Simulation summary

crystal	symmetry	system	method	work function Φ [eV]
NpBe13	Fm-3c	(111) surface plane, outermost layer 3 Be, subsurface Np	DFT (r2SCAN)	4.0
BaHf4S8	R-3m	(01-12) surface plane, outermost layer 2 S, subsurface 2 Hf	r2SCAN+rVV10	4.6
LaPd5	P6/mmm	(0001) surface, ending in 3 Pd over LaPd2	DFT (r2SCAN)	5.0
RuO3 (ruthenium trioxide)	P6_322	(10-12) surface plane, outermost layer 2 O, subsurface Ru, 2 O and Ru	DFT (r2SCAN)	6.6